Calculated properties

* monoclinic HfO2, phosphorus substituting for oxygen, on the O site with 4 Hf neighbours at a mean 2.20 Å, net spin 0 μB at charge +5 and 1 μB at charge +4, in a metastable form at charge +5: r2SCAN meta-GGA (remark: it has rearranged away from the named sites; one charge is never the lowest (negative U); an unsure charge correction; one vibration describes it poorly; such barriers missed their lab check, and real ones can be far lower) classical e⁻ capture barrier (CCD curve crossing, q_initial = +5) 0.56 eV, Marcus barrier height for electron trapping at the defect with charge +5 0.18 eV
* β-Si3N4 (No. 176), platinum at an interstitial site, net spin 1 μB at charge +1 and 0 μB at charge 0: DD-r²SCAN (remark: the carrier changes its orbital on the way; one vibration describes it poorly; from an extrapolated curve; such barriers missed their lab check, and real ones can be far lower) ΔEb for hole capture, q = 0 (classical, from potential energy curves along the configuration coordinate) 0.55 eV
* α-quartz SiO2, sodium at an interstitial site, net spin 0 μB at charge +1 and 1 μB at charge 0: HISS (remark: one charge is never the lowest (negative U); one vibration describes it poorly; from an extrapolated curve; such barriers missed their lab check, and real ones can be far lower) classical e⁻ capture barrier (CCD curve crossing, q_initial = +1) 0.64 eV, Marcus barrier height for electron trapping at the defect with charge +1 0.56 eV, Marcus-theory energy barrier to hole capture, initial charge 0 1.69 eV
* 4H-SiC (P63mc), B on C's site, on the quasi-cubic site of C, net spin 1 μB at charge 0 and 0 μB at charge -1: HSE06 hybrid DFT (remark: from an extrapolated curve; such barriers missed their lab check, and real ones can be far lower) ΔEb for hole capture, q = -1 (classical, from potential energy curves along the configuration coordinate) 0.08 eV